Calculated properties

At the r2SCAN meta-GGA level, LaAu3Zn2 in Cmcm shows an absorption of a small sphere in water (400 to 700 nm) of 21 μm²/μm³ and an absorption of a small sphere in water (700 to 1350 nm) of 5.0 μm²/μm³.
At the r2SCAN meta-GGA level, orthorhombic AmK3O7Si2 in Cmcm, #63 shows a magnetic moment of 0.46 μB/atom.
According to r2SCAN+U, monoclinic Ba2Ir3NiO12 in C2/m, #12 has a formation energy of -1.42 eV/atom.
At the r2SCAN meta-GGA level, tetragonal Al3Sc12Zr in P4/mmm, #123 shows an electrons outside the atoms per formula unit of 0.57.
At the r2SCAN meta-GGA level, monoclinic GaPd4Pt3 in C2/m, #12 shows a states at the Fermi level per eV per atom of its element (Pd 4d) of 1.12, a states at the Fermi level per eV per atom of its element (Pt 5d) of 1.29, a states at the Fermi level per eV per atom of its element (Ga 4s) of 0.039 and a states at the Fermi level per eV per atom of its element (Ga 4p) of 0.22.
According to r2SCAN meta-GGA, cubic Mo3NNiPt in P213, #198 has an elastic constant (C11) of 486 GPa, an elastic constant (C12) of 215 GPa and an elastic constant (C44) of 157 GPa.
According to HSE06 hybrid DFT, monoclinic AsCa2PZn in P21/m, #11 has a calculated least direct gap of 1.14 eV and a calculated band gap with spin-orbit coupling of 1.10 eV.
According to r2SCAN meta-GGA, monoclinic S6Sc2Tl3V in C2/m, #12 has an electron effective mass of 1.50 m_e.
According to r2SCAN+rVV10 shifted to the HSE06 gap, rhombohedral Br6GaK2Sb in R3, #146 has a calculated onset above band gap of 0.04 eV, an onset of direct absorption at 10 per μm of 2.17 eV, a direct absorption at 589 nm of 8.9 per μm and an efficiency of an ideal solar cell 0.5 μm thick by direct absorption of 31.8 %.
According to r2SCAN meta-GGA, CrCmS3 in Pnma has a band centre from the valence band top (filled shells, S 3p) of -3.28 eV.
At the r2SCAN+rVV10 level, orthorhombic CsScSeTe2Zn in Cmcm, #63 shows an electrons per atom (filled shells, Cs 5p) of 6.0, a band centre from the valence band top (filled shells, Cs 5p) of -8.68 eV, an electrons per atom (filled shells, Zn 3d) of 10, a band centre from the valence band top (filled shells, Zn 3d) of -7.04 eV, an electrons per atom (filled shells, Sc 3d) of 1.7 and a band centre from the valence band top (filled shells, Sc 3d) of -2.34 eV.
According to r2SCAN meta-GGA, trigonal CaNi2P2Pa in P-3m1, #164 has a states at the Fermi level of 0.56 per eV per atom.